We ran r²SCAN+rVV10 on Fd-3m Lu2Ti2O7(110) on Fd-3m Lu2Sn2O7(110) and found that its separation work is 2.96 J m⁻², its minimum atom–atom distance between film and substrate is 1.93 angstrom and its interfacial dipole energy is -0.128 eV.

We ran a dielectric-dependent hybrid with spin–orbit coupling on a bismuth scandate/NaNb0.5Ta0.5O3 heterostructure, pseudomorphic on KTaO3(001) and found that its ΔEv (first layer relative to the second layer) is 0.715 eV, its calculated bandgap of the first layer is 3.52 eV and its calculated bandgap of the second layer is 3.55 eV.

When Al0.6P0.4O1.9 on gallium nitride is calculated with dielectric-dependent PBE0 (remark: a learned potential made the glass), the calculated band gap of the dielectric is 8.62 eV.

When orthorhombic strontium stannate (010)/cubic germanium (100) is calculated with r²SCAN+rVV10 with HSE06 band edges, the ΔEv (film relative to the substrate) is -3.11 eV and the ΔEc (film relative to the substrate) is -0.211 eV.

When a film of rock-salt cadmium oxide (100) on tetragonal bismuth oxyfluoride (001) is calculated with r²SCAN+rVV10, the separation work is 0.646 J m⁻², the minimum atom–atom distance between film and substrate is 2.43 angstrom and the interfacial dipole energy is -0.216 eV.

We ran r²SCAN+rVV10 on a film of bcc cesium (111) on cubic LiZn (111) and found that its separation work is 0.374 J m⁻², its minimum atom–atom distance between film and substrate is 3.57 angstrom and its contact potential difference (CPD) is -0.957 eV.

When Pm-3n V3Si(100) on Fm-3m MgO(100) is calculated with r²SCAN+rVV10 with HSE06 band edges (remark: this method failed a lab check: a barrier's change between two metals on one substrate), the φBn is 2.58 eV and the φBp is 4.12 eV.

We ran r²SCAN on MnHf3N4 [Pm-3m] and found that its E_f is -1.64 eV per atom.

We ran r²SCAN on Ca3ZnZr2Ti2O12 [P42] and found that its volume per atom is 11.7 Å^3/atom.

When cubic strontium titanate (110)/silicon carbide (110) [F-43m] is calculated with r²SCAN+rVV10 with HSE06 band edges, the ΔEv (film relative to the substrate) is -2.21 eV and the ΔEc (film relative to the substrate) is -1.10 eV.

We ran r²SCAN+rVV10 on a film of L21 Co2MnSn (100) on cubic sodium bromide (100) (remark: this method failed a lab check: work of separation) and found that its separation work is 0.541 J m⁻².

We ran r²SCAN on BiHf2O8Y [No. 3] and found that its volume per atom is 12.9 Å^3/atom.